Calculated properties

Ga3AlSeTe2S3 (Cm); BEEF-vdW (remark: doubtful: it includes the strain energy of another functional's geometry); energy of mixing from Ga3AlSeTe5 and Ga3AlSeS5 in the Cm structure: 44.24 meV/atom